Simulation summary

compound, case, method, remark, result
O vacancy in TiN(001)/a-ZrO₂/TiN(001), "4-fold Zr-coordinated site in a-ZrO₂, 7.9 Å from the electrode's outermost plane at interface 1, 8.6×10¹³ cm⁻²", r2SCAN, one site in one model; only metastable here, "number of electrons the electrode gains from the defect, from Bader analysis 0.88; shortest Zr···Zr distance across the vacancy site 3.38 angstrom"
V_O in TiN(001)/a-HfO₂/TiN(001) with 5.2×10¹⁴ cm⁻² extra O, "2.1 angstrom from the electrode's outer atomic plane at interface no. 1, bonding partners 1 Hf and 1 Ti, 8.6×10¹³ per square centimetre", HSE06, one site in one model, "number of electrons the electrode gains from the defect, from Bader analysis 0.81"
La on Hf's site in a stack of amorphous HfO2 and amorphous SiO2 between TiN(001) electrodes with 1.7 more O per nm², "11.2 Å from the electrode's outer plane at interface 2 (with the amorphous SiO2) and 0.3 Å from the boundary between the oxides, in the amorphous HfO2, at a site bonded to 6 O, 8.6×10¹³ per cm²", HSE06, one site in one model, "number of electrons the electrode gains from the defect, from Bader analysis -0.52; nearest-neighbour distance of the La atom (La–O) 2.21 angstrom; charge state of the La atom by Bader charge partitioning 2.27 e"
Y on Si's site in a stack of amorphous SiO2 between Ru(0001) electrodes with 1.1 more O per nm², "2.6 Å from the electrode's outer plane at interface 1, at a site bonded to 4 O, 10.5×10¹³ per cm²", r2SCAN, one site in one model, "number of electrons the electrode gains from the defect, from Bader analysis -0.26; nearest-neighbour distance of the Y atom (Y–O) 2.04 angstrom; charge state of the Y atom by Bader charge partitioning 2.19 e"
Al-for-Zr substitution in a metal-insulator-metal structure of orthorhombic Hf₀.₅Zr₀.₅O₂ with TiN(111) contacts, "2.8 Å from the electrode's outermost atomic layer at interface 1, bonded to 6 O, 6.3×10¹³ cm⁻²", PBEsol, one site in one model, "number of electrons the electrode gains from the defect, from Bader analysis -0.36; charge state of the Al atom by Bader charge partitioning 1.60 e"
F-for-O substitution in the TiN(001)/a-SiO₂/TiN(001) stack (excess O: 1.7 nm⁻²), "2.0 angstrom from the electrode's outer atomic plane at interface no. 1, bonding partners 2 Si and 1 Ti, 8.6×10¹³ per square centimetre", LAK, one site in one model, "number of electrons the electrode gains from the defect, from Bader analysis -0.52; charge state of the F atom by Bader charge partitioning -0.90 e"
O vacancy in TaN(001)/a-HfO₂/TaN(001), "3-fold Hf-coordinated site in a-HfO₂, 3.7 Å from the electrode's outermost plane at interface 2, 8.0×10¹³ cm⁻²", HSE06, one site in one model, "number of electrons the electrode gains from the defect, from Bader analysis 0.01; shortest Hf···Hf distance across the vacancy site 3.17 angstrom"
"O_i defect in an MIM stack, Pt(111)/a-HfO₂/Pt(111)", "9.3 Å from the outermost electrode plane at interface 2, in a-HfO₂, 9.9×10¹³ cm⁻²", r2SCAN, one site in one model; the defect moves or rebonds away from this site; includes another atom's leaving its site, "number of electrons the electrode gains from the defect, from Bader analysis -0.90; charge state of the O atom by Bader charge partitioning -1.35 e; nearest-neighbour distance of the O atom (O–Hf) 2.05 angstrom"
nitrogen on oxygen's site in a stack of monoclinic HfO₂(010) sandwiched between Mo(110) electrodes, "1.4 angstrom from the electrode's outer atomic plane at interface no. 1, bonding partners 2 Hf and 2 Mo, 9.4×10¹³ per square centimetre", r2SCAN, one site in one model, "number of electrons the electrode gains from the defect, from Bader analysis -0.25; nearest-neighbour distance of the N atom (N–Mo) 2.07 angstrom; charge state of the N atom by Bader charge partitioning -1.61 e"
Nb on the Hf site of an amorphous HfO₂ film stacked between Ru(0001) electrodes, "2.5 angstrom from the electrode's outer atomic plane at interface no. 1, bonding partners 5 O and 3 Ru, 10.5×10¹³ per square centimetre", PBEsol, one site in one model, "number of electrons the electrode gains from the defect, from Bader analysis 0.01; charge state of the Nb atom by Bader charge partitioning 2.17 e"
H_i in a stack of amorphous SiO₂ between Mo(110) electrodes at 1.8 excess O per square nanometre, "1.0 Å from the outermost atomic plane of the electrode at interface 1, 8.9×10¹³ cm⁻²", LAK, one site in one model, "number of electrons the electrode gains from the defect, from Bader analysis -0.50; charge state of the H atom by Bader charge partitioning -0.52 e"
"substitutional Y_Al in the a-Al₂O₃-based stack between Mo(110) electrodes, O excess 6.2 nm⁻²", "2.4 Å from the electrode's outermost atomic layer at interface 1, bonded to 5 O, 8.9×10¹³ cm⁻²", PBEsol, one site in one model, "number of electrons the electrode gains from the defect, from Bader analysis 0.07; charge state of the Y atom by Bader charge partitioning 2.04 e"